Calculated properties

Within r2SCAN meta-GGA, Sr2LuRuO6 (P21/c, #14) is found to have a rms displacement along one axis at 298 K (Sr) of 0.087 Å, a rms displacement along one axis at 298 K (Lu) of 0.060 Å, a rms displacement along one axis at 298 K (Ru) of 0.052 Å and a rms displacement along one axis at 298 K (O) of 0.088 Å.
NaAlGe (P4/nmm, #129) was studied in r2SCAN meta-GGA, where its rms displacement along one axis at 298 K (Na) equals 0.142 Å, its rms displacement along one axis at 298 K (Al) equals 0.098 Å and its rms displacement along one axis at 298 K (Ge) equals 0.098 Å.
CrVO3 (R3c, #161) was studied in r2SCAN+U, where its rms displacement along one axis at 298 K (Cr) equals 0.054 Å, its rms displacement along one axis at 298 K (V) equals 0.056 Å and its rms displacement along one axis at 298 K (O) equals 0.065 Å.
Within r2SCAN meta-GGA, Mo3Al8 (C2/m, #12) is found to have a rms displacement along one axis at 298 K (Mo) of 0.051 Å and a rms displacement along one axis at 298 K (Al) of 0.071 Å.
Within r2SCAN meta-GGA, MgAl2TeO6 (C2/c, #15) is found to have a rms displacement along one axis at 298 K (Mg) of 0.080 Å, a rms displacement along one axis at 298 K (Al) of 0.067 Å, a rms displacement along one axis at 298 K (Te) of 0.064 Å and a rms displacement along one axis at 298 K (O) of 0.080 Å.
YZn3N3 (P63/mmc) was studied in r2SCAN meta-GGA, where its rms displacement along one axis at 298 K (Y) equals 0.063 Å, its rms displacement along one axis at 298 K (Zn) equals 0.084 Å and its rms displacement along one axis at 298 K (N) equals 0.070 Å.
BaSrAs4 (Pm, #6) was studied in r2SCAN+rVV10, where its rms displacement along one axis at 298 K (Ba) equals 0.102 Å, its rms displacement along one axis at 298 K (Sr) equals 0.103 Å and its rms displacement along one axis at 298 K (As) equals 0.109 Å.
Within r2SCAN+rVV10, SrSe2 (I4/mcm, #140) is found to have a rms displacement along one axis at 298 K (Sr) of 0.102 Å and a rms displacement along one axis at 298 K (Se) of 0.105 Å.
Within r2SCAN+U, Mn3O4 (Pbcm, #57) is found to have a rms displacement along one axis at 298 K (Mn) of 0.074 Å and a rms displacement along one axis at 298 K (O) of 0.079 Å.
Within r2SCAN meta-GGA, tetragonal Na3PS4 (P-421c, #114) is found to have a rms displacement along one axis at 298 K (Na) of 0.197 Å, a rms displacement along one axis at 298 K (P) of 0.115 Å and a rms displacement along one axis at 298 K (S) of 0.141 Å.
Within r2SCAN meta-GGA, Ba3GeO5 (P4/ncc, #130) is found to have a rms displacement along one axis at 298 K (Ba) of 0.095 Å, a rms displacement along one axis at 298 K (Ge) of 0.077 Å and a rms displacement along one axis at 298 K (O) of 0.120 Å.
IrAsSe (Pca21, #29) was studied in r2SCAN meta-GGA, where its rms displacement along one axis at 298 K (Ir) equals 0.049 Å, its rms displacement along one axis at 298 K (As) equals 0.055 Å and its rms displacement along one axis at 298 K (Se) equals 0.056 Å.